Computed values

With r2SCAN+rVV10, we obtain for a surface O atom (bonded to 3 La, and to Al of the adsorbate; 0.3 Å below the adsorbate-free surface's top heavy atom) beside the adsorbed product of the step O-AlCl2* + H2O → O-AlCl(OH)* + HCl (earlier: AlCl3 monomer binds at O-H and loses Cl as HCl) on hydroxylated hexagonal La2O3(0001) with a surface OH concentration of 10.0 × 10¹⁴ cm⁻² (at a coverage of 0.83/nm²) (remark: one of several forms of this termination; the surface is metastable, as it has a lower form; the product may have lower forms) a shortest O-La bond distance of 2.43 Å, a longest O–La bond of 3.10 Å and an O(surface)-Al(adsorbate) bond distance of 1.72 Å.
With B2GP-PLYP-D3(BJ)//ωB97X-D3(BJ), we obtain for gaseous CoCp(PF3) (name: (cyclopentadienyl)(trifluorophosphine)cobalt) (remark: not checked against measurements; a ground state's spin is unsure) an adiabatic ionisation energy of 7.75 eV.
Calculations on Ni(CH3N(CH3)CH2C(CH3)O)* → Ni* + CH3N(CH3)CH2C(CH3)O* on the Al-terminated NiAl(100) surface with r2SCAN+rVV10//rev-vdW-DF2 (remark: this method puts whole depositions too far uphill) yield an energy of reaction with all species adsorbed separately of -0.29 eV.
Calculations on a C atom (in C4H13N2Si; bonded to N and 3 C) of the adsorbed product of the step N-SiH2(NHtBu)* + NH2 → N-SiH(NH2)(NHtBu)* + H (earlier: SiH2(NHtBu)2 binds at N-H and loses NHtBu as tBuNH2) on β-Si3N4 (0001) with surface densities of 6.0 nm⁻² for NH2 and 6.0 nm⁻² for NH (at a coverage of 0.67/nm²) with r2SCAN ΔSCF on r2SCAN+rVV10 geometries (remark: its lab check passed, but had no case like this; the product may have lower forms) yield an EB(C 1s) (adsorbate-free surface E_vac = 0, calibrated to one experimental line) of 290.30 eV.
With r2SCAN+rVV10 on r2SCAN geometries, we obtain for (111) cleavage through a layer of substitutional P on Si sites in CoSi2 in Fm-3m (fluorite (C1) structure, 2.05 P atoms/nm², i.e. 1 per 4 primitive cells of the cleavage plane, no net charge in the cell, fracture between atomic planes separated by 1.53 Å, both surfaces terminated by Si) (remark: not checked against measurements) a change in relaxed work of separation per P atom (bulk-to-surface segregation energy, negative if embrittling) of -0.81 eV, a relative change in relaxed W_sep vs. the pure crystal of -6.9 % and an energy per unit cross-sectional area to cleave into two relaxed surfaces of 3.58 J/m^2.
With r2SCAN, we obtain for Au on Si's site next to interstitial Si in diamond cubic Si in Fd-3m (net spin 1 μB at charge 0 and 0 μB at charge -1, in a metastable form at charge 0) (remark: it has rearranged away from the named sites; one charge is never the lowest (negative U); one vibration describes it poorly; such values missed their lab check) an effective vibrational energy ħΩ of the charge 0 state along the 0/-1 configuration coordinate of 7 meV, a mean number of phonons emitted (Huang–Rhys factor) on relaxing in charge state -1 from the charge 0 geometry of 33 and an effective vibrational energy ħΩ of the charge -1 state along the 0/-1 configuration coordinate of 11 meV.
With r2SCAN+rVV10//rev-vdW-DF2, we obtain for CH2OH on PF3-precovered Mo(110) (3.6 PF3/nm²) (cell cross-section 1.12 nm^2) (remark: the same calculation in rev-vdW-DF2 missed its lab check on clean surfaces) a formation energy w.r.t. CH4(g) + H2O(g) + H2(g) of 0.32 eV and a change in adsorption energy relative to the clean surface (positive = weaker binding) of -0.14 eV.
Calculations on H_i in a-SnO2 (electron chemical potential at the CBM, ½H2 as the reservoir) with r2SCAN (remark: a learned potential made the glass; not checked against measurements) yield a sample-to-sample standard deviation of E_form at the most favourable site, charge state +1 of 0.10 eV and a standard deviation across samples of the formation energy at the most stable site in charge state -1 (hydride only for charge -1) of 0.19 eV.
Calculations on an O atom (bonded to 1 In, 1 Ga and 2 Zn at 1.82 to 2.26 Å) in amorphous In-Ga-Zn-O (In:Ga:Zn = 1:1:2) (defect-free quenched configuration #8) with r2SCAN with semicore states (remark: such values missed their lab check; a learned potential made the glass) yield a C_Q(¹⁷O) of 4.63 MHz.
Calculations on Al on Si's site near the interface of SiO2 on the polar faces of Al0.25Ga0.75N (2.4 Å into the amorphous SiO2 from interface 1, the metal face, (0001), of Al0.25Ga0.75N against SiO2, at a site bonded to 4 O) with TASK (remark: one site in one model; involves a charge at which the stack's own anions bond to each other; the same calculation in HSE06 missed its lab check) yield a U_eff (q = 0) of 0.62 eV.
With HSE06, we obtain for a Si dangling bond (backed by three C) with added SH near the interface of SiO2 on the polar faces of 4H-SiC (model 3) (d = 0.7 Å into 4H-SiC, interface 1: SiO2/Si-face 4H-SiC(0001)) (remark: one site in one model; the site was built around H, so may be tight; a lower structure may be missing; its depth differs with its charge; not checked against measurements) a passivation reaction energy (negative if exothermic) exchanging atoms with orthorhombic S8 and H2 molecules (Fermi level at mid-gap of 4H-SiC) of -1.98 eV and a passivation reaction energy (negative if exothermic) from H2S, releasing 1/2 H2, Fermi level at mid-gap of 4H-SiC of -1.56 eV.
With r2SCAN, we obtain for the yttrium–silicon complex (Y(Ge)–Si(Ge)) in α-quartz GeO2 (in the q = -1 charge state) (remark: such values missed their lab check) an O 1s EB(defective) − EB(pristine) in the initial-state picture for an atom 0.8 Å from the defect centre of -2.49 eV, an O 1s EB(defective) − EB(pristine) in the initial-state picture for an atom 2.3 Å from the defect centre of -0.85 eV, an O 1s EB(defective) − EB(pristine) in the initial-state picture for an atom 2.5 Å from the defect centre of -2.13 eV, an O 1s EB(defective) − EB(pristine) in the initial-state picture for an atom 2.7 Å from the defect centre of -0.92 eV, an O 1s EB(defective) − EB(pristine) in the initial-state picture for an atom 3.0 Å from the defect centre of -0.84 eV and an O 1s EB(defective) − EB(pristine) in the initial-state picture for an atom 3.3 Å from the defect centre of -2.10 eV.